DFT results

pair of neutral Sr and Tl atoms in vacuum, zero of energy at infinitely separated atoms, lowest electronic state obtained by scalar-relativistic PBE0 (remark: not checked against measurements; lacks spin-orbit coupling, which matters here) -> pair potential V(r) at r = 3 Å -0.321 eV
an isolated pair of neutral Zn and Tc atoms, lowest electronic state found, relative to the separate atoms by scalar-relativistic r2SCAN (remark: not checked against measurements) -> pair potential V(r) at r = 0.7 Å 584.1 eV, pair potential V(r) at r = 0.8 Å 342.3 eV, pair potential V(r) at r = 0.9 Å 210.5 eV
pair of neutral O and S atoms in vacuum, zero of energy at infinitely separated atoms, lowest electronic state obtained by scalar-relativistic Hartree-Fock (remark: not checked against measurements) -> pair potential V(r) at r = 0.35 Å 869.1 eV, pair potential V(r) at r = 0.4 Å 619.4 eV, pair potential V(r) at r = 0.45 Å 457.2 eV, pair potential V(r) at r = 0.5 Å 348.6 eV, pair potential V(r) at r = 0.6 Å 216.6 eV, pair potential V(r) at r = 0.7 Å 126.4 eV
pair of neutral Nb and Ag atoms in vacuum, zero of energy at infinitely separated atoms, lowest electronic state obtained by scalar-relativistic MP2 (remark: not checked against measurements) -> pair potential V(r) at r = 1 Å 202.5 eV, pair potential V(r) at r = 1.1 Å 127.1 eV, pair potential V(r) at r = 1.2 Å 81.05 eV, pair potential V(r) at r = 1.3 Å 51.80 eV, pair potential V(r) at r = 1.4 Å 33.34 eV, pair potential V(r) at r = 1.5 Å 21.25 eV